formula & symmetry & functional & mean free path of conduction electrons at 300 K with the r2SCAN meta-GGA [nm] \\
\hline
ScRhPd2H2 & I4/mmm & phonons alone in r²SCAN, at 300 K & 16.7 \\
LiYCu2P2 & P-3m1 & phonons alone in r²SCAN, at 300 K & 26.4 \\
PdPtBi2 & P-3m1 & phonons alone in r²SCAN, at 300 K & 8.4 \\
Zr2HgN & P63/mmc & phonons alone in r²SCAN, at 300 K & 8.2 \\
hexagonal PRe3Si2Zr3 & P-62m, No. 189 & phonons alone in r²SCAN, at 300 K & 17.2 \\
hexagonal Tl2Sb (thallium antimonide) & P-62m, No. 189 & phonons alone in r²SCAN, at 300 K & 2.7 \\
trigonal ZrTa2Tc2Os intermetallic & P3m1, No. 156 & phonons alone in r²SCAN, at 300 K & 43.5 \\
CaIr2Si2 & I4/mmm & phonons alone in r²SCAN, at 300 K & 15.8 \\
CTi2Zn MAX phase & - & phonons alone in r²SCAN, at 300 K & 5.0 \\
tetragonal Na2Au intermetallic & I4/mcm, No. 140 & phonons alone in r²SCAN, at 300 K & 31.4 \\
hexagonal CaTl2 intermetallic & P6_3/mmc, No. 194 & phonons alone in r²SCAN, at 300 K & 9.4 \\
ThAl2 & P6/mmm & phonons alone in r²SCAN, at 300 K & 32.6 \\
SrCaNi2P2 & P63/mmc & phonons alone in r²SCAN, at 300 K & 8.6 \\
SrLaH4 & P4/mmm & phonons alone in r²SCAN, at 300 K & 6.8 \\
tetragonal YCdGe (yttrium cadmium germanide) & I4/mmm, No. 139 & phonons alone in r²SCAN, at 300 K & 14.2 \\
tetragonal LuThP2 (lutetium thorium phosphide) & P4/mmm, No. 123 & phonons alone in r²SCAN, at 300 K & 12.8 \\
cubic RaCaRh2H6 (radium calcium rhodium hydride) & Fm-3m, No. 225 & phonons alone in r²SCAN, at 300 K & 8.4 \\
LaCuSn & P63/mmc & phonons alone in r²SCAN, at 300 K & 22.5 \\
tetragonal GeSbTi & P4/nmm, No. 129 & phonons alone in r²SCAN, at 300 K & 7.5 \\
hexagonal Hf2InB (hafnium indium boride) & P6_3/mmc, No. 194 & phonons alone in r²SCAN, at 300 K & 5.4 \\
tetragonal LiPtCu2 intermetallic & P4/mmm, No. 123 & phonons alone in r²SCAN, at 300 K & 22.8 \\
hexagonal LaPd2Al3 intermetallic & P6/mmm, No. 191 & phonons alone in r²SCAN, at 300 K & 9.0 \\
CaThGa4 & P6/mmm & phonons alone in r²SCAN, at 300 K & 5.2 \\
orthorhombic CaRh2B2 (calcium rhodium boride) & Fddd, No. 70 & phonons alone in r²SCAN, at 300 K & 11.6 \\
Ni3In2Ga & P6/mmm & phonons alone in r²SCAN, at 300 K & 20.2 \\
cubic AuCdSb (gold cadmium antimonide) & F-43m, No. 216 & phonons alone in r²SCAN, at 300 K & 8.8 \\
CsY2S3 & P-3m1 & phonons alone in r²SCAN, at 300 K & 4.8 \\
cubic LiMgNiIn intermetallic & F-43m, No. 216 & phonons alone in r²SCAN, at 300 K & 16.7 \\
rock-salt ScSe & Fm-3m & phonons alone in r²SCAN, at 300 K & 1.7 \\
rhombohedral Mg5In intermetallic & R32, No. 155 & phonons alone in r²SCAN, at 300 K & 15.9 \\
tetragonal AsCuHfSi & P4/nmm, No. 129 & phonons alone in r²SCAN, at 300 K & 19.1 \\
LiNiZn2 & Fm-3m & phonons alone in r²SCAN, at 300 K & 14.3 \\